First-principles data

ωB97M-V/SMD//B3LYP-D4 predicts that the reaction SiF<sub>3</sub>-OHf(OH)<sub>3</sub> + H2O (aqueous Si–O cleavage, Hf silicate cluster model) (3 further explicit waters, in pure water, associative path) (remark: this method missed its lab check; includes the metal's uptake of water; the metal may hold too few waters; forms with a further bridge, which can be much lower, were left out) has a Gibbs free energy of the third intermediate (adduct) relative to the separated reactants at 25 °C of -35.8 kJ mol⁻¹, a free energy ΔG of the fourth reaction intermediate referenced to infinitely separated reactants (adduct, 25 °C) of -25.5 kJ mol⁻¹, a relative Gibbs energy of transition state 5 (Si–O scission, 25 °C, separated reactants = 0) of -12.1 kJ mol⁻¹ and a relative free energy of the product complex (PC) at 25 °C, with the sum of the isolated reactants set to zero of -49.9 kJ mol⁻¹.
ωB97M-V/C-PCM//B3LYP-D4 gives hydrolysis of the Si–N bond in the silicon nitride cluster model SiF<sub>3</sub>-N(SiH<sub>3</sub>)<sub>2</sub> by water in aqueous solution (2 further explicit waters, in pure water, associative path) (remark: this method missed its lab check) a Gibbs free energy of the third intermediate (adduct) relative to the separated reactants at 25 °C of 26.9 kJ mol⁻¹, a Gibbs free energy of the fourth transition state (2 H transfers) relative to the separated reactants at 25 °C of 45.6 kJ mol⁻¹, a free energy ΔG of the fourth reaction intermediate referenced to infinitely separated reactants (adduct, 25 °C) of 8.2 kJ mol⁻¹, a relative Gibbs energy of transition state 5 (Si–N scission, 25 °C, separated reactants = 0) of 11.7 kJ mol⁻¹ and a relative free energy of the product complex (PC) at 25 °C, with the sum of the isolated reactants set to zero of -16.9 kJ mol⁻¹.
r²SCAN-D4/SMD//B3LYP-D4 predicts that the aqueous cleavage of the Si-O bond of SiF3-OAl(OH)3⁻ (a cluster model of a silicate of Al) by water (3 further explicit waters, in pure water, associative path) (remark: this method missed its lab check; includes the metal's uptake of water; the metal may hold too few waters; forms with a further bridge, which can be much lower, were left out) has a Gibbs free energy of the third intermediate (adduct) relative to the separated reactants at 25 °C of 2.0 kJ mol⁻¹, a G<sub>rel</sub> (TS4, Si-O formation, 25 °C, zero at separated reactants) of 25.7 kJ mol⁻¹, a free energy ΔG of the fourth reaction intermediate referenced to infinitely separated reactants (adduct, 25 °C) of 19.3 kJ mol⁻¹, a free energy of intermediate 5 (adduct) at 25 °C with respect to the separated reactants of 25.8 kJ mol⁻¹, a ΔG(TS6, Si–O cleavage) vs. separated reactants at 25 °C of 41.5 kJ mol⁻¹ and a relative free energy of the product complex (PC) at 25 °C, with the sum of the isolated reactants set to zero of 5.7 kJ mol⁻¹.
PBE0-D3(BJ)/SMD//B3LYP-D4 gives the aqueous cleavage of the Si-N bond of Si(NHSiH3)2(OH)-NHSiH3 (a cluster model of silicon nitride) by water (helped by H2SO4) (3 further explicit waters, etchant at 1 mol/L, its parts already together, associative path) (remark: this method missed its lab check) a Gibbs free energy of the third intermediate (adduct) relative to the separated reactants at 25 °C of -3.0 kJ mol⁻¹.
ωB97M-V/C-PCM//B3LYP-D4 predicts that the aqueous cleavage of the Si-H bond in SiH(NH<sub>2</sub>)<sub>2</sub>-H (cluster model of H-rich nitride or polysilazane) by HF<sub>2</sub>⁻ (3 further explicit waters, etchant at 1 mol/L, associative path) (remark: this method missed its lab check) has a relative Gibbs energy of IM3 at 25 °C (bond broken, new group bound to the center, separated reactants = 0) of 17.2 kJ mol⁻¹, a TS4 Gibbs energy ΔG referenced to the separate reactants at 25 °C (transfer of hydrogen) of 26.8 kJ mol⁻¹ and a relative free energy of the product complex (PC) at 25 °C, with the sum of the isolated reactants set to zero of -95.6 kJ mol⁻¹.
PBE0-D3(BJ)/SMD//B3LYP-D4 predicts that the aqueous cleavage of the Si-N bond of SiF3-NHSi(NH2)3 (a cluster model of silicon nitride) by HF2⁻ (3 further explicit waters, etchant at 1 mol/L, associative path) (remark: this method missed its lab check) has a Gibbs free energy of the third intermediate (adduct) relative to the separated reactants at 25 °C of -77.8 kJ mol⁻¹, a free energy of the Si–N bond-breaking transition state TS4 relative to the isolated reactants at 25 °C of -41.1 kJ mol⁻¹ and a relative free energy of the product complex (PC) at 25 °C, with the sum of the isolated reactants set to zero of -69.8 kJ mol⁻¹.
LC-ωPBE-D3(BJ)/SMD//B3LYP-D4 predicts that the wet-etch step in which H<sub>3</sub>PO<sub>4</sub> in water breaks the Si-N bond of the SiCN cluster model SiF<sub>3</sub>-N(CH<sub>3</sub>)SiH<sub>3</sub> (3 further explicit waters, etchant at 1 mol/L, associative path) (remark: this method missed its lab check) has a Gibbs free energy of the third intermediate (adduct) relative to the separated reactants at 25 °C of -41.5 kJ mol⁻¹ and a relative free energy of the product complex (PC) at 25 °C, with the sum of the isolated reactants set to zero of -63.3 kJ mol⁻¹.
ωB97M-V/C-PCM//B3LYP-D4 predicts that the aqueous cleavage of the Si-B bond of SiF3-BH3⁻ (a cluster model of boron-doped silicon) by OH⁻ (3 further explicit waters, etchant at 1 mol/L, associative path) (remark: this method missed its lab check; continuum solvation is poor at so high a charge) has a Gibbs free energy of the third intermediate (adduct) relative to the separated reactants at 25 °C of 5.8 kJ mol⁻¹ and a relative free energy of the product complex (PC) at 25 °C, with the sum of the isolated reactants set to zero of -111.4 kJ mol⁻¹.
r²SCAN-D4/SMD//B3LYP-D4 predicts that the aqueous cleavage of the Ti-O bond of Ti(OSiH3)2(OH)-OSiH3 (a cluster model of a silicate of Ti) by HF2⁻ (3 further explicit waters, etchant at 1 mol/L, a path on which the metal first binds the new group) (remark: this method missed its lab check; includes the metal's uptake of water; the metal may hold too few waters; forms with a further bridge, which can be much lower, were left out) has a Gibbs free energy of the third intermediate (bond intact, new non-water ligand on the metal) relative to the separated reactants at 25 °C of -29.8 kJ mol⁻¹ and a relative free energy of the product complex (PC) at 25 °C, with the sum of the isolated reactants set to zero of -35.4 kJ mol⁻¹.
ωB97M-V/C-PCM//B3LYP-D4 gives the aqueous cleavage of the Si-N bond of Si(OH)2F-NHSiH3 (a cluster model of silicon nitride) by HF with H3PO4 (3 further explicit waters, etchant at 1 mol/L, its parts already together, associative path) (remark: this method missed its lab check) a Gibbs free energy of the third intermediate (adduct) relative to the separated reactants at 25 °C of -8.8 kJ mol⁻¹, a free energy of the Si–N bond-breaking transition state TS4 relative to the isolated reactants at 25 °C of -3.5 kJ mol⁻¹ and a relative free energy of the product complex (PC) at 25 °C, with the sum of the isolated reactants set to zero of -46.2 kJ mol⁻¹.
r²SCAN-D4/SMD//B3LYP-D4 predicts that the cleavage of the Si–O bond by aqueous OH⁻ in the SiF<sub>3</sub>-OSi(OH)<sub>3</sub> cluster model of SiO<sub>2</sub> (6 further explicit waters, etchant at 1 mol/L, associative path) (remark: this method missed its lab check) has a Gibbs free energy of the third intermediate (adduct) relative to the separated reactants at 25 °C of -63.7 kJ mol⁻¹, a free energy ΔG of the fourth reaction intermediate referenced to infinitely separated reactants (adduct, 25 °C) of -38.9 kJ mol⁻¹, a free energy of intermediate 5 (adduct) at 25 °C with respect to the separated reactants of -45.6 kJ mol⁻¹ and a relative free energy of the product complex (PC) at 25 °C, with the sum of the isolated reactants set to zero of -77.5 kJ mol⁻¹.
PBE0-D3(BJ)/SMD//B3LYP-D4 predicts that the In–O bond-breaking reaction between HF<sub>2</sub>⁻ and In(OH)<sub>2</sub>(H<sub>2</sub>O)-OSi(OH)<sub>3</sub> (indium silicate in the cluster approximation) under aqueous conditions (3 further explicit waters, etchant at 1 mol/L, a path on which the metal first binds the new group) (remark: this method missed its lab check; includes the metal's uptake of water; the metal may hold too few waters; forms with a further bridge, which can be much lower, were left out) has a Gibbs free energy of the third intermediate (bond intact, new non-water ligand on the metal) relative to the separated reactants at 25 °C of -43.6 kJ mol⁻¹, a free energy of the In–O bond-breaking transition state TS4 relative to the isolated reactants at 25 °C of -28.9 kJ mol⁻¹ and a relative free energy of the product complex (PC) at 25 °C, with the sum of the isolated reactants set to zero of -47.7 kJ mol⁻¹.
LC-ωPBE-D3(BJ)/SMD//B3LYP-D4 gives Si–N bond cleavage by aqueous H<sub>2</sub>PO<sub>4</sub>⁻ in the silicon nitride cluster model Si(NH<sub>2</sub>)<sub>2</sub>F-N(SiH<sub>3</sub>)<sub>2</sub> (3 further explicit waters, etchant at 1 mol/L, associative path) (remark: this method missed its lab check) a Gibbs free energy of the third intermediate (adduct) relative to the separated reactants at 25 °C of -70.8 kJ mol⁻¹, a free energy ΔG of the fourth reaction intermediate referenced to infinitely separated reactants (adduct, 25 °C) of -36.4 kJ mol⁻¹, a relative Gibbs energy of transition state 5 (Si–N scission, 25 °C, separated reactants = 0) of -14.7 kJ mol⁻¹ and a relative free energy of the product complex (PC) at 25 °C, with the sum of the isolated reactants set to zero of -55.7 kJ mol⁻¹.